## tetragonal ordered Cs0.2Rb0.8Br(100) surface in I4/mmm, 9.8 Å thin film
HISS+SOC results
calculated minimum direct energy gap: 5.169 eV

## PdAg2 in Pnma, (001) surface, 18.1 Å film
GGA-PBEsol results
E_vac − E_F: 4.8 eV

## monoclinic Fe2 Ni5 Pd2 in C2/m
HSE results
magnetic moment per atom: 1.3 μB per atom

## trigonal elemental selenium in P3121, substitutional Al dopant (Al_Se), x_Al = 11.1%
r2SCAN+D3(BJ) results
a-axis length: 3.777 angstrom
unit cell dimension c: 5.597 angstrom
avg. dopant–NN distance (2 neighbors): 2.537 angstrom
volumetric strain based on volume per atom: -16.25 %

## tetragonal Co1 Cu1 Ti6(100) surface in I4/mmm, 4.2 Å thin film
N12 results
remark: doubtful: it includes the strain energy of another functional's geometry
E_surf: 1.9 J/m^2

## tetragonal C2 Pt1 U2(110) surface in I4/mmm, 4.9 Å thin film
r2SCAN+SOC results
magnetic moment per atom: 0.7 μB per atom

## La3Pt2NiIn3 in P31m, neutral Pt vacancy, 27-atom cell, from the pure elements
PET-OMat-S (machine-learned potential) results
E_f: 2.2 eV

## orthorhombic copper germanium sulphide (Cu2GeS3) in Imm2, Pb-for-Cu substitution (Pb_Cu), 1 of 10 replaced
r2SCAN+rVV10 results
density of electronic states g(E) within roughly 0.4 eV on either side of the Fermi level: 0.167 states/eV per atom

## rhombohedral B1 Cd1 Cl2 Cs1 O3 Zn1 in R3
PBEsol+D3 results
Voigt–Reuss–Hill shear modulus: 9.00 GPa
Young's modulus (Voigt–Reuss–Hill average): 24.60 GPa
Γ-point frequency of the computational cell's topmost phonon branch: 1254 cm⁻¹
energy relative to the composition-weighted average of CsZn2BO3Cl2 and CsCd2BO3Cl2 in their R32 forms: -0.790 meV/atom
VRH Poisson's ratio: 0.367
polycrystalline P-wave velocity: 3.528 km s⁻¹

## monoclinic strontium zirconium oxide (SrZrO3) in C2/c, (001) surface, 11.1 Å thin film
SevenNet-l3i5 (machine-learned potential) results
E_surf: 0.9 J/m^2

## tetragonal Li1 O2 Rb1 Zn1(100) surface in I-4m2, 5.2 Å thin film
HISS results
valence band maximum below the vacuum level: 4.8 eV

## monoclinic ordered Sr2Al0.5Ga0.5Te4 in Pm
PET-OMAD-S (machine-learned potential) results
formation energy from the elements: -1.1 eV/atom

## orthorhombic ordered K0.5Li0.5CuBr2(001) surface in I222, 8.3 Å thin film
GGA-PBEsol results
E_surf: 0.1 J/m^2

## Heusler MnRu2Ga(110) surface, 4.2 Å thin film
r²SCAN results
remark: not the ground state; doubtful
E_surf: 2.1 J/m^2

## cubic Al1 Co1 Cu1 Ir1(110) surface in F-43m, 8.2 Å thin film
PBEsol+DMFT results
largest persistent d-electron local moment in the paramagnet: 1.557 Bohr magnetons
max. d-shell μ_inst: 1.825 Bohr magnetons
quasiparticle mass renormalisation: 2.825

## tetragonal Cu1 Nb2(101) surface in I4/mcm, 5.7 Å thin film
GGA-PBEsol results
E_surf: 2.5 J/m^2

## orthorhombic ordered In0.875Al0.125P in Fmm2, neutral In vacancy (V_In) (site 3 of 3), supercell of 32 atoms
HSE results
calculated widest band gap in the vicinity of the Fermi level: 1.410 eV
calculated electronic gap between occupied and empty levels: 0.000 eV

## orthorhombic lithium manganese dioxide (LiMnO2) in Fddd, Pb-for-Li substitution (Pb_Li), 1 of 8 replaced
PBEsol+DMFT results
largest persistent d-electron local moment in the paramagnet: 4.824 Bohr magnetons
max. d-shell μ_inst: 4.842 Bohr magnetons

## MgBe2Te3 in Cc, Au substituting for Be (site 1 of 2), 1 in 12
r²SCAN results
a-axis length: 7.271 angstrom
lattice parameter b: 12.72 angstrom
unit cell dimension c: 7.280 angstrom
avg. dopant–NN distance (4 neighbors): 2.717 angstrom
volumetric strain based on volume per atom: 1.592 %

## pyroxene-type BiGaO3(001) surface, 14.9 Å thin film
GGA-PBEsol results
valence band maximum below the vacuum level: 4.9 eV

## rhombohedral O12 Ru1 Y6 in R-3, neutral interstitial H (H_i), supercell of 38 atoms
HSE results
density of electronic states g(E) within roughly 0.4 eV on either side of the Fermi level: 0.114 states/eV per atom
degree of spin polarisation around E_F: 80.17 %
net magnetic moment of the simulation cell (spin only): 5 Bohr magnetons
maximum spin magnetic moment on a single atom: 1.907 Bohr magnetons

## tetragonal As1 Au1 Sr1(110) surface in I41md, 4.6 Å thin film
LDA results
electron affinity: 3.7 eV

## Fe2NiAl3 in P4/mmm, Pb substituting for Al (next to 6 Al and 8 Fe), 1 in 12
AM05 results
density of electronic states g(E) within roughly 0.4 eV on either side of the Fermi level: 0.864 states/eV per atom
degree of spin polarisation around E_F: -18.88 %
maximum spin magnetic moment on a single atom: 0.234 Bohr magnetons

## Mg4Ta3TiN8 in R-3m, neutral N vacancy (next to 3 Mg, 2 Ta and 1 Ti), 32-atom cell
r2SCAN+SOC results
density of electronic states g(E) within roughly 0.4 eV on either side of the Fermi level: 0.275 states/eV per atom